DFT results

Q: What does r²SCAN give for a neutral Fe-on-Rh antisite defect (Fe_{Rh}) in Nb6FeRh (space group Pm-3) (32-site supercell, all Δμ = 0 relative to the elemental phases)?
A: The formation enthalpy is 1.7 eV.

Q: What does vdW-DF3-opt2 give for a neutral Ga-on-Cu antisite defect (Ga_{Cu}) in Au4CuGa2 (space group Pbam) (28-site supercell, all Δμ = 0 relative to the elemental phases) (remark: doubtful: it includes the strain energy of another functional's geometry)?
A: The formation enthalpy is -0.1 eV.